Formula  Symmetry  System  Method  Distance from the W atom to its nearest neighbour, O (charge +2) [Å]  Distance from the W atom to its nearest neighbour, O (charge +1) [Å]  Distance from the W atom to its nearest neighbour, O (charge 0) [Å]  Distance from the W atom to its nearest neighbour, O (charge -1) [Å]
rhombohedral LaAlO3  R-3c  interstitial W  HSE06  1.97  2.04  2.06  2.13